{"compound": "Hf3NbZn8", "space_group": "#156", "method": "r2SCAN", "formation enthalpy [eV per atom]": -0.3}
{"compound": "CrFe2C", "space_group": "#62", "method": "r2SCAN", "formation enthalpy [eV per atom]": 0.2}
{"compound": "YSnBr5", "space_group": "#11", "method": "r2SCAN+rVV10", "formation enthalpy [eV per atom]": -1.5}
{"compound": "ZrRh4Zn2In", "space_group": "#123", "method": "r2SCAN", "formation enthalpy [eV per atom]": -0.7}
{"compound": "Bi2CdPtO6", "space_group": "R3", "method": "r2SCAN", "formation enthalpy [eV per atom]": -1.1}
{"compound": "RbPdNpSe3", "space_group": "#11", "method": "r2SCAN+rVV10", "formation enthalpy [eV per atom]": -1.3}
{"compound": "YS2", "space_group": "#62", "method": "r2SCAN", "formation enthalpy [eV per atom]": -2.0}
{"compound": "Ca8RhPt2", "space_group": "#8", "method": "r2SCAN", "formation enthalpy [eV per atom]": -0.5}
{"compound": "LaGa2Al2", "space_group": "#129", "method": "r2SCAN", "formation enthalpy [eV per atom]": -0.5}
{"compound": "NiCu2Al6", "space_group": "#71", "method": "r2SCAN", "formation enthalpy [eV per atom]": -0.3}
{"compound": "LaAu9Bi2", "space_group": "#166", "method": "r2SCAN", "formation enthalpy [eV per atom]": -0.2}
{"compound": "SrCaAg2I6", "space_group": "R-3", "method": "r2SCAN+rVV10", "formation enthalpy [eV per atom]": -1.2}